{"formula": "Ag₂KPS₄", "sg": "I4̄2m", "xc": "r²SCAN+rVV10", "density [g/cm³]": 3.89, "cohesive energy [eV/atom]": 3.48}
{"formula": "CuKPdSe₅", "sg": "P2₁/m", "xc": "r²SCAN+rVV10", "volume [Å³/atom]": 24.1}
{"formula": "SrCaS2", "sg": "R-3m", "xc": "DFT-PBE", "density [g/cm³]": 3.12, "cohesive energy [eV/atom]": 4.57}
{"formula": "MnS3", "sg": "Pnma", "xc": "DFT-PBE", "volume [Å³/atom]": 16.3}